First-principles data

r²SCAN predicts that Sn at the Ir Σ3 (111)[1-10] symmetric tilt GB (fcc) (A = 0.77 nm² per solute) (remark: only its sign was checked against measurements) has a solute-induced change in the work of separation per solute atom in the Rice-Wang model, lowest-energy site on either fracture surface (negative = embrittling) of -1.99 eV and a change in work of separation per unit area (solute at its most stable site on either fracture surface) of -0.42 J m⁻².